r²SCAN predicts that the (0001) face of Ru9Rh6PdAu8 (space group P-62m) (slab: large) has a hydrogen adsorption energy calculated with the r²SCAN functional of -0.01 eV, a r2SCAN-calculated adsorption energy E_ads for OOH of 4.40 eV and an E_ads(H) − E_ads(OOH) (r²SCAN) of -4.40 eV. r²SCAN predicts that the (11-20) surface of Mn2Ge (space group P63/mmc) (slab: large) has a hydrogen adsorption energy calculated with the r²SCAN functional of -0.50 eV, a chlorine adsorption energy calculated with the r²SCAN functional of -1.77 eV and an E_ads(H) − E_ads(Cl) (r2SCAN) of 1.27 eV.